Calculated properties

Compound	Symmetry	Theory	Enthalpy of formation [eV/atom]
K2ZrTaO6	Fm-3m	PBEsol	-2.63